Simulation summary

formula & symmetry & system & theory & result \\
\hline
zinc-blende aluminum arsenide & F-43m, no. 216 & -0.5% isotropic strain within the (001) plane & GLLB-SC & hole mass (harmonic mean over directions) 0.279 m_e \\
AlBCSe & P3m1, no. 156 & - & r2SCAN+rVV10 & density of states within about 0.2 eV of the Fermi level 0.207 states/eV per atom; mean Fermi velocity 10.72 10⁵ m/s \\
NbSe2 & - & sheet & DFT-r2SCAN & work function 5.0 eV \\
Se2S & C2, no. 5 & - & DFT (LDA) & theoretical smallest direct gap 0.630 eV \\
ordered FeSe0.5Te0.5 & P4mm, no. 99 & - & DFT (LDA) & volume 18 Å³/atom \\
wurtzite AlN & P63mc & +2.4% biaxial strain in the (0001) plane & MEAM (force field) & energy relative to the unstrained cell 11.70 meV/atom; mean in-plane stress, positive in tension 6.755 GPa \\
HfAl & P4/mmm & - & PET-MAD-S 1.6 (machine-learned potential) & bulk modulus 113 GPa \\
TiHf3C3N & R3m & +1% biaxial strain in the (0001) plane & DFT-PBE & volume 12 Å³/atom \\